Calculated properties

Formula	Symmetry	Case	Functional	Remark	Result
Sr3B2S6	C2/c	(10-1) surface, ending in S over Sr, from the bulk band edges	r²SCAN	-	E_vac − E_VBM 4.90 eV
Ge4Sc5	Pnma	dilute limit of Ca doping	r²SCAN	it replaces Sc; with a chemical potential of -1.18 eV for the replaced atom	heat of solution ΔH_sol from the pure element -0.64 eV
BaPt2	Fd-3m	(100) surface, ending in half a plane of Pt over Ba	r²SCAN	-	direction-averaged surface stress (tensile positive) 1.8 N/m
wurtzite MgTe	-	Al_{Mg}	r2SCAN+rVV10 with HSE06 band edges	-	no. of unpaired e⁻ (charge +1) 0.00; no. of unpaired e⁻ (charge 0) 1; no. of unpaired e⁻ (charge -1) 0.00